DFT results

Task: estimate the GGA-PBEsol result for ordered Rb0.5Li0.5O [P63/mmc, hexagonal].
Answer: static dielectric constant 9

Task: estimate the GGA-PBEsol result for Cs3ClBr2 [P-3m1, trigonal].
Answer: static dielectric constant 6

Q: What does GGA-PBEsol give for NaZn2AlTe4 [I-42m] (remark: doubtful)?
A: The static dielectric constant is 10.

Task: estimate the r²SCAN result for NbK3SeTe3 [R3m, rhombohedral].
Answer: static dielectric constant 9

Q: What does GGA-PBEsol give for cubic perovskite strontium metasilicate (at 10 GPa)?
A: The static dielectric constant is 16.
Measurements on SrSiO3 (C2/c) at ambient pressure find a static permittivity of 7 (approximate value).

Q: What does r²SCAN give for AuAg2Na3F6 [C2/m, monoclinic] (biaxial ε∥ = +1.6%, (001) plane)?
A: The static dielectric constant is 5.

Task: estimate the r²SCAN result for RbIrS2 [P-3m1].
Answer: static dielectric constant 10

Task: estimate the r²SCAN result for Cs2BaCd2Se4 [C2/m] (+2.4% uniaxial strain along [100]).
Answer: static dielectric constant 10

Task: estimate the GGA-PBEsol result for RbCdYBr5Cl [P1] (+1% uniaxial strain along [001]).
Answer: static dielectric constant 7

Task: estimate the GGA-PBEsol result for KFr2Br3 [P-3m1, trigonal].
Answer: static dielectric constant 6

Q: What does GGA-PBEsol give for AlYLu2O6 [R-3, rhombohedral]?
A: The static dielectric constant is 15.

Task: estimate the GGA-PBEsol result for SnCdK2S4 [I-4, tetragonal] (at 1 GPa).
Answer: static dielectric constant 12

Q: What does r²SCAN give for Li2BeSnTe4 [I-4]?
A: The static dielectric constant is 9.

Task: estimate the r²SCAN result for Ba4SbI4Cl [Immm, orthorhombic].
Answer: static dielectric constant 10

Task: estimate the GGA-PBEsol result for Sc2CuAgSe4 [Cm] (remark: doubtful).
Answer: static dielectric constant 21

Q: What does r²SCAN give for Lu3YS8 [P1, triclinic] (cell parameters taken from YSc3S8)?
A: The static dielectric constant is 11.